First-principles data

| crystal | symmetry | theory | result |
|---|---|---|---|
| orthorhombic Sc<sub>2</sub>Pd<sub>3</sub> | Cmcm | DFT (r2SCAN) | unscreened Drude plasma frequency ħω_p 4.53 eV; lowest principal unscreened plasma frequency 4.20 eV; lowest plasmon energy 10.30 eV; −ε′/ε″ (633 nm) 0.06; solar absorptance of an opaque sample 44 %; light transmittance τ<sub>v</sub> of a 10 nm layer 45 % |
| Mn2Co2NiIrAl2 | P-4m2 | DFT (r2SCAN) | unscreened Drude plasma frequency ħω_p 3.45 eV; lowest principal unscreened plasma frequency 3.18 eV; lowest plasmon energy 18.20 eV; solar absorptance of an opaque sample 50 %; light transmittance τ<sub>v</sub> of a 10 nm layer 22 %; energy width ΔE of the hyperbolic window 0.00 eV |
| orthorhombic Fe<sub>6</sub>AlSi<sub>5</sub> | Immm | DFT (r2SCAN) | unscreened Drude plasma frequency ħω_p 4.34 eV; lowest principal unscreened plasma frequency 4.28 eV; solar absorptance of an opaque sample 54 %; light transmittance τ<sub>v</sub> of a 10 nm layer 23 %; energy width ΔE of the hyperbolic window 0.00 eV; ⟨ε<sub>2</sub>^inter⟩ (800–2500 nm) 5.7 |
| monoclinic SrPd<sub>2</sub>InSn | P2<sub>1</sub>/m | DFT (r2SCAN) | unscreened Drude plasma frequency ħω_p 4.88 eV; lowest principal unscreened plasma frequency 4.34 eV; lowest plasmon energy 10.99 eV; −ε′/ε″ (633 nm) 1.1; solar absorptance of an opaque sample 31 %; light transmittance τ<sub>v</sub> of a 10 nm layer 44 % |
| Ca2Pd3In | R-3m | DFT (r2SCAN) | unscreened Drude plasma frequency ħω_p 4.48 eV; lowest principal unscreened plasma frequency 3.91 eV; lowest plasmon energy 8.56 eV; −ε′/ε″ (633 nm) 0.92; solar absorptance of an opaque sample 35 %; light transmittance τ<sub>v</sub> of a 10 nm layer 39 % |
| Mg5Au2Ga | Pbam | DFT (r2SCAN) | unscreened Drude plasma frequency ħω_p 5.15 eV; lowest principal unscreened plasma frequency 4.77 eV; lowest plasmon energy 11.82 eV; −ε′/ε″ (633 nm) 1.2; solar absorptance of an opaque sample 20 %; light transmittance τ<sub>v</sub> of a 10 nm layer 19 % |
| tetragonal InSn | P4/mmm | DFT (r2SCAN) | unscreened Drude plasma frequency ħω_p 9.75 eV; lowest principal unscreened plasma frequency 9.00 eV; lowest plasmon energy 12.10 eV; −ε′/ε″ (633 nm) 1.8; solar absorptance of an opaque sample 13 %; light transmittance τ<sub>v</sub> of a 10 nm layer 12 % |
| cubic Mn<sub>2</sub>Ru | Fd-3m | DFT (r2SCAN) | unscreened Drude plasma frequency ħω_p 1.95 eV; lowest plasmon energy 9.61 eV; solar absorptance of an opaque sample 39 %; light transmittance τ<sub>v</sub> of a 10 nm layer 14 %; ⟨ε<sub>2</sub>^inter⟩ (800–2500 nm) 51 |
| orthorhombic HfAsTe | Immm | DFT (r2SCAN) | unscreened Drude plasma frequency ħω_p 1.68 eV; lowest principal unscreened plasma frequency 1.31 eV; lowest plasmon energy 19.08 eV; solar absorptance of an opaque sample 52 %; light transmittance τ<sub>v</sub> of a 10 nm layer 36 %; energy width ΔE of the hyperbolic window 0.00 eV |
| tetragonal HfNb<sub>2</sub>Al<sub>2</sub> | P4/mbm | DFT (r2SCAN) | unscreened Drude plasma frequency ħω_p 4.09 eV; lowest principal unscreened plasma frequency 2.54 eV; lowest plasmon energy 17.91 eV; solar absorptance of an opaque sample 48 %; light transmittance τ<sub>v</sub> of a 10 nm layer 27 %; energy width ΔE of the hyperbolic window 0.00 eV |
| monoclinic Sc<sub>2</sub>TiP<sub>3</sub> | C2/m | DFT (r2SCAN) | unscreened Drude plasma frequency ħω_p 3.87 eV; lowest principal unscreened plasma frequency 3.79 eV; lowest plasmon energy 18.37 eV; solar absorptance of an opaque sample 54 %; light transmittance τ<sub>v</sub> of a 10 nm layer 31 %; energy width ΔE of the hyperbolic window 0.00 eV |
| LaYPd4Ga2 | P-6m2 | DFT (r2SCAN) | unscreened Drude plasma frequency ħω_p 4.80 eV; lowest principal unscreened plasma frequency 3.23 eV; lowest plasmon energy 12.20 eV; −ε′/ε″ (633 nm) 0.78; solar absorptance of an opaque sample 38 %; light transmittance τ<sub>v</sub> of a 10 nm layer 52 % |
| hexagonal NbRhP | P-62m | DFT (r2SCAN) | unscreened Drude plasma frequency ħω_p 2.28 eV; lowest principal unscreened plasma frequency 2.15 eV; lowest plasmon energy 22.01 eV; solar absorptance of an opaque sample 45 %; light transmittance τ<sub>v</sub> of a 10 nm layer 24 %; energy width ΔE of the hyperbolic window 0.00 eV |
| Y2ScIr2 | C2/m | DFT (r2SCAN) | unscreened Drude plasma frequency ħω_p 2.16 eV; lowest principal unscreened plasma frequency 1.74 eV; lowest plasmon energy 11.82 eV; solar absorptance of an opaque sample 46 %; light transmittance τ<sub>v</sub> of a 10 nm layer 24 %; energy width ΔE of the hyperbolic window 0.00 eV |
| orthorhombic Ca<sub>5</sub>LaPd<sub>6</sub> | Cmmm | DFT (r2SCAN) | unscreened Drude plasma frequency ħω_p 3.78 eV; lowest plasmon energy 9.79 eV; −ε′/ε″ (633 nm) 0.91; solar absorptance of an opaque sample 36 %; light transmittance τ<sub>v</sub> of a 10 nm layer 43 %; energy width ΔE of the hyperbolic window 0.00 eV |
| hexagonal Sc<sub>2</sub>AgAl<sub>3</sub> | P-6m2 | DFT (r2SCAN) | unscreened Drude plasma frequency ħω_p 4.30 eV; lowest principal unscreened plasma frequency 4.01 eV; lowest plasmon energy 13.97 eV; −ε′/ε″ (633 nm) 0.25; solar absorptance of an opaque sample 42 %; light transmittance τ<sub>v</sub> of a 10 nm layer 34 % |